formula  space group  theory  result
ordered AlSb0.5As0.5  P-4m2  DFT-PBEsol  maximum phonon frequency at Γ (simulation cell) 366.0 cm^-1; excess enthalpy over a mechanical mixture of F-43m AlSb and F-43m AlAs 33.42 meV/atom
Ag3PS3  R3c  PET-OMat-S (machine-learned potential)  maximum phonon frequency at Γ (simulation cell) 412.7 cm^-1